Simulation summary

Within SevenNet-0 (machine-learned potential), rhombohedral Cs2LuScTe4 in R-3m, rhombohedral is found to have a VRH shear modulus G of 10.72 GPa, a VRH-averaged elastic modulus E of 27.80 GPa, an elastic stiffness c11 of 41.89 GPa, an elastic stiffness c12 of 15.12 GPa, an elastic stiffness c13 of 14.63 GPa and an elastic stiffness c33 of 33.87 GPa.

tetragonal Nb2WMo in P4/mmm, tetragonal was studied in LDA, where its mean atomic volume equals 16.0 Å³/atom.

Within r²SCAN, Cs2PuO2Br4 in C2/m is found to have a calculated bandgap energy of 0.93 eV.

tetragonal PrRhNiPbSb in P4/nmm, tetragonal was studied in PET-OMat-S (machine-learned potential) (remark: without LO-TO splitting), where its ω_max(Γ) equals 243 cm-1.

Within LAK, tetragonal Ba2ZrS2Te2 in I4/mmm, tetragonal is found to have a calculated minimum direct band gap of 0.430 eV.

Within SevenNet-0 (machine-learned potential), trigonal SrCd5Bi4 in P-3m1, trigonal (-0.5% uniaxial strain along [11-20]) (remark: doubtful: the cells may differ in a second way, such as a distortion that only some of them made, so their differences needn't come from the stated change) is found to have a strain-induced change in total energy of -1.373 meV per atom and a stress along the uniaxial loading direction (positive for tension) of 0.013 GPa.

Within rev-vdW-DF2, trigonal Zr2SnS6 in P-3m1, trigonal (-3.6% biaxial strain in the (0001) plane, other dimensions held) is found to have a harmonic average of the effective mass of holes over crystal directions of 0.361 m₀, a strain-induced change in total energy of 32.41 meV per atom and a mean in-plane normal stress in the tension-positive convention of -6.743 GPa.

Within PBEsol, rhombohedral RaSnCl6 in R-3, rhombohedral is found to have a mean atomic volume of 26.3 Å³/atom.

Within PBEsol, tetragonal USiS in P4/nmm, tetragonal (+2.4% biaxial strain in the (001) plane, other dimensions held) is found to have an average DOS within approximately ±0.2 eV of the Fermi level of 1.666 states/eV per atom, a spin polarisation near the Fermi level of 73.27 %, a max. atomic spin moment ms of 1.505 μ_B, a strain-induced change in total energy of 22.58 meV per atom and a mean in-plane normal stress in the tension-positive convention of 7.675 GPa.

Within r²SCAN, monoclinic CuFe2Se4 in C2/m, monoclinic is found to have a unit-cell parameter a of 12.93 Å, a length of lattice vector b of 3.596 Å, a c of 6.218 Å, a mass density of 6.369 g/cc, a mean NN distance of 2.494 Å and a conventional unit-cell parameter β of 117.6 deg.

tetragonal Y5NiSe4 in I4/m, tetragonal (+1.6% biaxial strain in the (001) plane) was studied in HISS, where its mean atomic volume equals 24.3 Å³/atom.

cubic Lu3PbC in Pm-3m, cubic (on the lattice of Lu3SnC) was studied in OFR2, where its average DOS within approximately ±0.2 eV of the Fermi level equals 0.415 states/eV per atom.

karrooite (MgTi2O5) in Cmcm, orthorhombic (-1.6% biaxial strain in the (010) plane) was studied in r²SCAN (remark: doubtful), where its CBM effective mass equals 2.12 m₀.

Within PBEsol, tetragonal Zr4TiZn5 in P4/mmm, tetragonal is found to have a formation energy per atom of -0.28 eV/atom.

An ultrathin sheet of NbSeTe was studied in PET-OMat-S (machine-learned potential), where its mean 2D Young's modulus equals 39.65 N/m.

Pt2Cu7 in Immm was studied in PBEsol, where its mass density equals 12.53 g/cc, its mean NN distance equals 2.506 Å, its unit-cell parameter a equals 2.632 Å, its length of lattice vector b equals 3.570 Å, its c equals 23.54 Å and its avg. NN distance at the Pt site (11 neighbors) equals 2.657 Å.

trigonal YCuP2S6 in P-31c, trigonal was studied in rev-vdW-DF2, where its mean atomic volume equals 21.3 Å³/atom.

Within HSE06, tetragonal Hf2TiRu in P4/mmm, tetragonal (+1.5% biaxial strain in the (001) plane) is found to have a calculated bandgap energy of 0.00 eV.

Within HSE06, tetragonal BaLaAlO4 in I4mm, tetragonal is found to have a mean atomic volume of 13.5 Å³/atom.

Ba3ZnAs2O in P4/mmm (at 2 GPa) was studied in mTASK, where its CBM effective mass equals 0.65 m₀.

trigonal CrCdO6I in P-31c, trigonal was studied in r²SCAN, where its mean atomic volume equals 12.1 Å³/atom.

rhombohedral Ti2RuAl2 in R3m, rhombohedral was studied in SevenNet-0 (machine-learned potential), where its VRH shear modulus G equals 18.39 GPa, its VRH-averaged elastic modulus E equals 52.58 GPa, its elastic stiffness c11 equals 142.2 GPa, its elastic stiffness c12 equals 97.00 GPa, its elastic stiffness c13 equals 108.0 GPa and its elastic stiffness c33 equals 263.3 GPa.

CuIn5S4Se4 in P-42m was studied in SevenNet-0 (machine-learned potential), where its VRH shear modulus G equals 14.33 GPa, its VRH-averaged elastic modulus E equals 37.08 GPa, its elastic stiffness c11 equals 42.29 GPa, its elastic stiffness c12 equals 26.26 GPa, its elastic stiffness c13 equals 23.06 GPa and its elastic stiffness c33 equals 40.70 GPa.

Within HSE12s, Co5PtPdNi3 in Amm2 is found to have a magnetic moment of 1.41 μ_B/atom.

Within PBEsol, monoclinic Os2Al3Ga in C2, monoclinic is found to have a VRH shear modulus G of 116.8 GPa, a VRH-averaged elastic modulus E of 294.1 GPa, a Hill-averaged Poisson ratio of 0.259, a polycrystalline P-wave velocity of 5.828 km/s and a polycrystalline shear wave velocity of 3.323 km/s.

tetragonal ZrCo2P2 in I4/mmm, tetragonal was studied in r²SCAN, where its calculated bandgap energy equals 0.00 eV.

Sr2CuNi3P4 in P-4m2 was studied in PBEsol+DMFT, where its max. long-lived d moment (PM state) equals 0.143 μ_B, its largest equal-time local magnetic moment of any d shell equals 1.005 μ_B and its QP mass enhancement equals 1.276.

monoclinic InGa5Te3Se3 in Cm, monoclinic was studied in PET-OMat-S+D3(BJ) (machine-learned potential), where its mean atomic volume equals 27.9 Å³/atom.

triclinic AuBiS in P1, triclinic was studied in HSE06 (remark: doubtful: it includes the strain energy of another functional's geometry), where its formation energy per atom equals 0.03 eV/atom.

tetragonal Fe2MnPdNi4 in P4/mmm, tetragonal was studied in LDA, where its incompressibility equals 209 GPa.

Within PET-OMat-S (machine-learned potential), BAlPSb in I212121 is found to have a VRH shear modulus G of 51.17 GPa, a VRH-averaged elastic modulus E of 127.3 GPa, a frequency of the highest optical mode at Γ in the computed cell of 573.4 cm-1, an energy difference ΔE with respect to the P-4m2 ordered configuration of -24.85 meV per atom, a Hill-averaged Poisson ratio of 0.244 and an empirically estimated Vickers hardness of 7.726 GPa.

ScOF in Pmmn was studied in evGW@r2SCAN, where its calculated minimum direct band gap equals 8.957 eV.